First-principles data

| Formula | Symmetry | Case | Method | Change of the net moment by a vacancy [μB] |
|---|---|---|---|---|
| Ca4Al2N | #65 | neutral nitrogen vacancy (VN) | r²SCAN | 0.00 |
| K3NaSn3Se8 | #125 | neutral selenium vacancy (VSe) | r²SCAN+rVV10 | 0.00 |
| Pb4Bi2Te7 | #166 | neutral tellurium vacancy (VTe) | r²SCAN+rVV10 | 0.00 |
| Zr4TiN5 | C2/m | neutral N vacancy | r²SCAN | 0.00 |
| LiSbSe2 | I41/amd | neutral Se vacancy | r²SCAN+rVV10 | 0.00 |
| ZnInAsSe | #160 | neutral selenium vacancy (VSe) | r²SCAN+rVV10 | 0.00 |
| ordered ZnTe0.2Se0.8 | #119 | neutral selenium vacancy (VSe) | r²SCAN | 0.00 |
| ordered Sn0.5Ge0.5O2 | #65 | neutral oxygen vacancy (VO) | r²SCAN | 0.00 |
| Na4SiO4 | #2 | neutral silicon vacancy (VSi) | r²SCAN | 0.00 |
| Mg2NiO3 | #12 | neutral oxygen vacancy (VO) | r²SCAN+U | 0.00 |
| FeVMoO7 | #2 | neutral molybdenum vacancy (Vac_Mo) | r²SCAN+U | 0.00 |
| Au2InBi | #6 | neutral bismuth vacancy (VBi) | r²SCAN | 0.00 |
| Ca2HgZnTe4 | I-42m | neutral Zn vacancy | r²SCAN | 0.00 |
| Cu2CdGeTeSe3 | #8 | neutral copper vacancy (VCu) | r²SCAN | 0.00 |
| Ag2PbGeS4 | #40 | neutral silver vacancy (VAg) | r²SCAN | 0.00 |
| CaPdAl | Pbcm | neutral Ca vacancy | r²SCAN | 0.00 |